Computed values

Compound & Symmetry & Theory & Remark & Result \\
\hline
LaRh(BO3)2 & R-3 & r2SCAN & - & 2p-projected electron count per B site in the occupied bands 1.0; occupied B 2p band center relative to the valence band maximum -5.85 eV; 2p-projected electron count per O site in the occupied bands 4.9; occupied O 2p band center relative to the valence band maximum -4.28 eV \\
La-Cu-Zn compound LaCu$_{3}$Zn & I4mm, no. 107 & r2SCAN & - & bandwidth of hyperbolic dispersion 0.00 eV; average interband dielectric loss factor ε″ over the 800–2500 nm band 51 \\
La-Ag-Sn compound La$_{2}$AgSn$_{2}$ & C2/m, no. 12 & r2SCAN & - & maximum spin moment within an atomic sphere 0.23 μ_B \\
Li6NI2F & Pmmn & r2SCAN shifted to the HSE06 gap & - & lowest photon energy with direct absorption coefficient α$_{dir}$ ≥ 1 μm⁻¹ 3.33 eV; theoretical optical absorption onset relative to E$_{g}$ 0.15 eV; lowest photon energy with direct absorption coefficient α$_{dir}$ ≥ 10 μm⁻¹ 4.05 eV; direct-transition absorption coefficient α(589 nm) 0.00 per μm; ideal PCE at 0.5 μm absorber thickness (direct transitions only) 1.9 % \\
Ta-Ga-Al compound Ta$_{2}$Ga$_{3}$Al$_{4}$ & C2/m, no. 12 & r2SCAN & - & average interband dielectric loss factor ε″ over the 800–2500 nm band 23 \\
InAl$_{2}$CrS$_{6}$ (indium aluminum chromium sulfide) & C2/c, no. 15 & r2SCAN & - & ΔE$_{hull}$ 45 meV atom⁻¹; cohesive energy 4.13 eV atom⁻¹; density 3.40 g cm⁻³ \\
Ni-Ga-Sn compound Ni$_{9}$Ga$_{2}$Sn & P4/mmm, no. 123 & r2SCAN & - & J$_{s}$ 0.18 T; DOS spin polarization at E$_{F}$ -65 % \\
CsAlTe$_{2}$ (cesium aluminum telluride) & C2/c, no. 15 & r2SCAN+rVV10 & - & E$_{form}$ -1.0 eV atom⁻¹ \\
Zr$_{2}$Pd$_{2}$CuAuIn$_{2}$ & P$\bar{4}$m2, no. 115 & r2SCAN & metallic, and in good metals electrons carry most of the heat & Pugh's ductility index (B/G) 3.95; compressional wave velocity 4.30 km s⁻¹; shear sound velocity 1.87 km s⁻¹; average elastic wave velocity v$_{m}$ 2.11 km s⁻¹; Θ$_{D}$ 241 K; κ$_{min}$ 0.66 W/mK \\
Cu-In-Al compound CuInAl & P4/nmm, no. 129 & r2SCAN & - & average interband dielectric loss factor ε″ over the 800–2500 nm band 25 \\
Zr3Rh2PtAl3 & P-62m & r2SCAN & - & E$_{form}$ -1.0 eV atom⁻¹ \\
V2O5 & Cmcm & r2SCAN+rVV10 & - & mean V Bader volume 7.3 Å^3; mean O Bader volume 16.4 Å^3 \\
Ag$_{3}$MnCl$_{8}$ (silver manganese chloride) & C2/m, no. 12 & r2SCAN+U+rVV10 & - & 4d-projected electron count per Ag site in the occupied bands 9.5; centre of gravity of the occupied Ag 4d states with respect to the Fermi energy -3.53 eV; 3d-projected electron count per Mn site in the occupied bands 5.2; centre of gravity of the occupied Mn 3d states with respect to the Fermi energy -3.08 eV; 3p-projected electron count per Cl site in the occupied bands 5.5; centre of gravity of the occupied Cl 3p states with respect to the Fermi energy -2.80 eV \\
CdH$_{10}$C$_{8}$O$_{12}$ & P$\bar{1}$, no. 2 & r2SCAN+rVV10 & - & mean Bader charge on cadmium atoms 1.47 e; mean Bader charge on hydrogen atoms 0.65 e; mean Bader charge on carbon atoms 0.88 e; mean Bader charge on oxygen atoms -1.25 e \\
BaNbTeO6 & P-31c & r2SCAN & - & Ba 5d PDOS at E$_{F}$ (states/eV/Ba atom) 0.027; Nb 4d PDOS at E$_{F}$ (states/eV/Nb atom) 0.53; Te 5s PDOS at E$_{F}$ (states/eV/Te atom) 0.54; Te 5p PDOS at E$_{F}$ (states/eV/Te atom) 0.026; O 2p PDOS at E$_{F}$ (states/eV/O atom) 0.15 \\
FrTlI$_{2}$ (francium thallium iodide) & R$\bar{3}$m, no. 166 & r2SCAN+rVV10 & - & minimum thallium–iodine bond distance d$_{min}$ 3.53 Å; minimum francium–iodine bond distance d$_{min}$ 3.86 Å \\